Calculated properties

formula  space group  theory  remark  bulk modulus [GPa]
La₄Cd₂Zn₂SbP₃O₄  Fmm2  MACE-MPA-0 (machine-learned potential)  -  70
RuSnPb  Ima2  HISS  -  127
Hg2Zn3Te5  I-4m2  DFT-PBEsol  -  47
Cu₂Al₂SeTe₃  Cm  MACE-MPA-0 (machine-learned potential)  -  49
Hf₃Zr₂CN₄  I4mm  DFT-r2SCAN  -  266
SrZrAs₂O₈  C2/m  PBE0-1/3  -  56
SrPtPdO₆  P312  SevenNet-0 (machine-learned potential)  -  91
TiTaIn2  P4/mmm  DFT-PBEsol  -  131
La₄Sn₃PbO₄  I4mm  DFT-r2SCAN  -  64
LiAgScAlSe4  I-4  PET-OMAD-S (machine-learned potential)  -  44
Sc₃Pd₂Zn  P4/mmm  DFT-PBEsol  -  108
TiIn₃  I4/mmm  PET-OMAD-S (machine-learned potential)  -  82
NiPt₅Al₂  I4/mmm  PET-OMat-S (machine-learned potential)  -  207
ScZrRuCo  P4mm  MACE-MPA-0 (machine-learned potential)  -  141
ZnCd₅Se₃S₃  Pm  Stillinger-Weber (force field)  -  60
In8N4P2SbAs  Cm  PET-OMAD-S (machine-learned potential)  -  76
Fe₆ZrGe₄  R3̄m  DFT-PBEsol  not the ground state  164
CuNbO₃  P2₁/c  SevenNet-0 (machine-learned potential)  -  157
MgCu₂Zn₄  I4/mmm  DFT-PBEsol  -  100
MoBr₄  C2/m  rVV10  -  23
Sn3Si3N8  Cc  DFT-PBEsol  -  153
Cu₂SiSe₄  I4̄2m  PET-OMat-S (machine-learned potential)  -  36
In₈As₃Sb₅  P1̄  PET-OMAD-S (machine-learned potential)  -  55
HfZr₂AlN  Cmcm  DFT-PBEsol  -  149